| formula | case | method | remark | average segregation energy per antisite atom relative to a substitutional site in bulk NiSi (negative if bound) [eV] |
|---|---|---|---|---|
| Ni substituting for Si at the asymmetric 104° grain boundary (2 -3 5)/(-1 0 -1) in MnP-type NiSi | energetically preferred among the arrangements tried, N_antisite/A = 3.16 nm⁻² | r2SCAN | not checked against measurements; a lower structure may exist | -1.64 |